Computed values

formula & case & functional & remark & result \\
\hline
Co(CO)$_{2}$(NO)/Co(0001) & - & rev-vdW-DF2 & a ligand is bound by another atom than usual; some starts fell apart, so it may be short-lived & net adsorbate charge (Bader partitioning of the electron density) -1.35 e; Δφ on adsorption at 0.85 nm² per adsorbate 0.23 eV; highest unscaled harmonic adsorbate frequency ω$_{max}$ 1538 cm-1 \\
Sc(CH3NC(CH3)NCH2)Cp2 adsorbed on Sc/Si-terminated ScSi(010) (axes c < a < b) & - & rev-vdW-DF2 & an adsorbate's ring lies on the surface, and has nearly left its metal & net adsorbate charge (Bader partitioning of the electron density) -1.49 e; Δφ on adsorption at 1.6 nm² per adsorbate -0.15 eV \\
HCHO adsorbed on Ir(111) precovered with 7.8 CO per nm² & 1.03 nm² cell & rev-vdW-DF2 & the layer rearranges into a higher form than its reference, and a lower one may exist & net adsorbate charge (Bader partitioning of the electron density) -0.42 e; adsorption-induced work function change -0.06 eV; highest unscaled harmonic adsorbate frequency ω$_{max}$ 2938 cm-1 \\
Al(CH$_{3}$)$_{2}$Cl on the Al/Ni-terminated (110) surface of NiAl at an initial PF$_{3}$ coverage of 3.2 nm⁻² & periodic surface cell of 0.94 square nanometres & rev-vdW-DF2 & it may split as it lands & net adsorbate charge (Bader partitioning of the electron density) -0.09 e; adsorption-induced work function change 0.03 eV; highest unscaled harmonic adsorbate frequency ω$_{max}$ 3075 cm-1 \\
Cl/NiSi$_{2}$(111) (adatom, Si-terminated surface, preadsorbed N(CH$_{3}$)$_{2}$ at 3.5 nm⁻²) & periodic surface cell of 1.15 square nanometres & rev-vdW-DF2 & - & net adsorbate charge (Bader partitioning of the electron density) -0.73 e; adsorption-induced work function change 0.19 eV; highest unscaled harmonic adsorbate frequency ω$_{max}$ 272 cm-1 \\
Ru(EtCp)2 adsorbed on fluorinated bixbyite Y2O3(111), with 3.1 bridging F per nm² & undissociated, 0.52 molecules/nm² & r²SCAN+rVV10 & - & Bader net charge on the adsorbed molecule or its fragments 0.00 e; vacuum level shift ΔE$_{vac}$ due to adsorption -0.40 eV \\
N$_{2}$ adsorption complex on an isolated two-dimensional WS$_{2}$ single layer & undissociated, 0.72 molecules/nm² & r²SCAN+rVV10 & - & Bader net charge on the adsorbed molecule or its fragments -0.01 e; vacuum level shift ΔE$_{vac}$ due to adsorption -0.01 eV \\
BH2 adsorbed on Pt(111) & - & rev-vdW-DF2 & some starts fell apart, so it may be short-lived & net adsorbate charge (Bader partitioning of the electron density) 0.36 e; Δφ on adsorption at 1.29 nm² per adsorbate -0.21 eV; highest unscaled harmonic adsorbate frequency ω$_{max}$ 1795 cm-1 \\
CH$_{2}$CCHCCH$_{2}$ on Al/Cu-terminated η2-CuAl(001) (axis setting b < c < a) & - & rev-vdW-DF2 & - & net adsorbate charge (Bader partitioning of the electron density) -2.36 e; Δφ on adsorption at 1.23 nm² per adsorbate 0.09 eV; highest unscaled harmonic adsorbate frequency ω$_{max}$ 2995 cm-1 \\
N2 adsorbed on Ru(10-15) precovered with 8.9 NH per nm² & 1.35 nm² cell & rev-vdW-DF2 & - & net adsorbate charge (Bader partitioning of the electron density) -0.35 e; adsorption-induced work function change 0.15 eV; highest unscaled harmonic adsorbate frequency ω$_{max}$ 2045 cm-1 \\
SiH$_{2}$Cl on NbSi$_{2}$(10$\bar{1}$2) with Si termination and an Br precoverage of 6.5 per nm² & periodic surface cell of 1.53 square nanometres & rev-vdW-DF2 & the surface itself rearranges & net adsorbate charge (Bader partitioning of the electron density) -0.42 e; adsorption-induced work function change 0.23 eV; highest unscaled harmonic adsorbate frequency ω$_{max}$ 1997 cm-1 \\
atomic Cl adsorbed on Si-terminated CoSi2(111) precovered with 0.7 iPr-dad per nm² & 1.49 nm² cell, iPr-dad: 1,4-diisopropyl-1,4-diazabutadiene & rev-vdW-DF2 & - & net adsorbate charge (Bader partitioning of the electron density) -0.74 e; adsorption-induced work function change 0.17 eV; highest unscaled harmonic adsorbate frequency ω$_{max}$ 290 cm-1 \\
atomic chlorine on the silicon-terminated (112) face of tetragonal WSi$_{2}$ precovered with oxygen at 2.4 atoms/nm² & periodic surface cell of 1.24 square nanometres & rev-vdW-DF2 & the surface itself rearranges; the layer has a lower arrangement that the search missed & net adsorbate charge (Bader partitioning of the electron density) -0.75 e; adsorption-induced work function change 0.25 eV; highest unscaled harmonic adsorbate frequency ω$_{max}$ 321 cm-1 \\
acetylacetone (enol) adsorbed on bare 4H-SiC(11-20) & coverage 0.93 per nm², intact & r²SCAN+rVV10 & at best metastable, as a reacted form is lower in r2SCAN+rVV10 & Bader net charge on the adsorbed molecule or its fragments -1.36 e; vacuum level shift ΔE$_{vac}$ due to adsorption -0.36 eV \\
CH2C(O)CHC(C)O adsorbed on Rh(100) & - & rev-vdW-DF2 & - & net adsorbate charge (Bader partitioning of the electron density) -0.96 e; Δφ on adsorption at 1.16 nm² per adsorbate 0.16 eV; highest unscaled harmonic adsorbate frequency ω$_{max}$ 3084 cm-1 \\
Hf(NMe2)4 adsorbed on β-Si3N4(10-10) with 4.5 NH2 and 4.5 NH per nm² & coverage 0.76 per nm², intact & r²SCAN+rVV10 & - & Bader net charge on the adsorbed molecule or its fragments -0.10 e; vacuum level shift ΔE$_{vac}$ due to adsorption 1.01 eV \\
PF$_{3}$* on Al/Rh-terminated RhAl(110) precovered with 11.9 Al*/nm² & periodic surface cell of 1.01 square nanometres & rev-vdW-DF2 & - & net adsorbate charge (Bader partitioning of the electron density) -0.47 e; adsorption-induced work function change 0.10 eV; highest unscaled harmonic adsorbate frequency ω$_{max}$ 823 cm-1 \\
SiHCl$_{3}$ adsorbed on Si-terminated PtSi(011) (axes b < a < c) carrying 6.3 preadsorbed Cl per nm² & periodic surface cell of 1.58 square nanometres & rev-vdW-DF2 & - & net adsorbate charge (Bader partitioning of the electron density) 0.00 e; adsorption-induced work function change 0.17 eV; highest unscaled harmonic adsorbate frequency ω$_{max}$ 2235 cm-1 \\
OH adsorbed on the bare a-HfO$_{2}$ surface (a = amorphous) & undissociated, 0.84 molecules/nm² & r²SCAN+rVV10 & one small patch, and a learned potential made the glass & Bader net charge on the adsorbed molecule or its fragments -0.61 e; vacuum level shift ΔE$_{vac}$ due to adsorption 0.33 eV; size of the Hirshfeld-partitioned spin moment on the adsorbed species 0.00 Bohr magnetons \\
SiMe4 adsorbed on Si(100)-(2×1), with one NH2 and one H on each dimer, and every NH2 on the same side of the row & coverage 0.85 per nm², intact & r²SCAN+rVV10 & - & Bader net charge on the adsorbed molecule or its fragments 0.00 e; vacuum level shift ΔE$_{vac}$ due to adsorption -0.20 eV \\
NH3 adsorbed on Mo(321) precovered with 1.2 C6H6 per nm² & 1.67 nm² cell & rev-vdW-DF2 & - & net adsorbate charge (Bader partitioning of the electron density) 0.03 e; adsorption-induced work function change -0.35 eV; highest unscaled harmonic adsorbate frequency ω$_{max}$ 3430 cm-1 \\
CHF$_{3}$ on an otherwise clean Ni(111) surface & undissociated, 1.20 molecules/nm² & r²SCAN+rVV10 & - & Bader net charge on the adsorbed molecule or its fragments -0.05 e; work function change upon adsorption 0.09 eV; size of the Hirshfeld-partitioned spin moment on the adsorbed species 0.00 Bohr magnetons \\
NH2 adsorbed on bare amorphous Al2O3 & coverage 0.90 per nm², intact & r²SCAN+rVV10 & one small patch, and a learned potential made the glass & Bader net charge on the adsorbed molecule or its fragments -0.27 e; vacuum level shift ΔE$_{vac}$ due to adsorption -0.80 eV; size of the Hirshfeld-partitioned spin moment on the adsorbed species 0.62 Bohr magnetons \\
NiCl* on Ni/Si-terminated NiSi(111) precovered with 2.6 H*/nm² & periodic surface cell of 1.16 square nanometres & rev-vdW-DF2 & the layer rearranges into a higher form than its reference, and a lower one may exist & net adsorbate charge (Bader partitioning of the electron density) -0.80 e; adsorption-induced work function change 0.06 eV; highest unscaled harmonic adsorbate frequency ω$_{max}$ 288 cm-1 \\